Calculations on PuTl3 (Pm-3m) with DFT (PBEsol) yield a bulk modulus of 57 GPa.
With DFT (PBEsol), we obtain for Fr3RbAg4 (Pmmm) an enthalpy of formation of 0.3 eV atom⁻¹.
With r2SCAN meta-GGA, we obtain for Sc2RhCu (Fm-3m) a volume of 17 Å3/atom.
With vdW-DF2, we obtain for BaAsO3 (Fm-3m) a theoretical band gap Eg of 0.0 eV.
Calculations on In2SnSe3 (P21/m) with SCAN+rVV10 yield an enthalpy of formation of -0.4 eV atom⁻¹.
Calculations on Al2SbP (I-42d) (at 1 GPa) with HSE06 hybrid DFT yield a lowest photon energy hν with α ≥ 10 μm⁻¹ of 3.041 eV, a reflectance at 589 nm of 27.29 %, a refractive index at a wavelength of 589 nm of 3.186, a 589 nm extinction coefficient of 0.076, a refractive index at a wavelength of 193 nm of 1.482 and a 193 nm extinction coefficient of 2.767.
Calculations on Cr3Co (Pm-3n) with DFT (PBEsol) yield an a of 4.436 angstrom, a crystal density of 8.177 g/cm^3 and a mean NN distance of 2.283 angstrom.
Calculations on CoWAs2 (P63/mmc) with rSCAN yield a N(E) within ~0.2 eV of EF of 0.501 states/eV per atom.
Calculations on C12H8AgN5O3 (C2) with rVV10 yield a directionally averaged hole effective mass (harmonic mean) of 3.626 m₀.
Calculations on Mo4Rh8Co3Ru (Cm) with r2SCAN meta-GGA yield a magnetic moment per atom of 0.3 μB per atom.
With optB88-vdW, we obtain for Ag2CuSnSe4 (I-4) a N(E) within ~0.2 eV of EF of 0.633 states/eV per atom.
Calculations on FeCo2Rh (I-4m2) with DFT (PBEsol) yield a magnetic moment per atom of 1.5 μB per atom.